Computed values

At the PBE+D3(BJ) level, Al4Te2SeS (P3m1) shows a lattice parameter a of 3.860 Å and a lattice parameter c of 16.46 Å.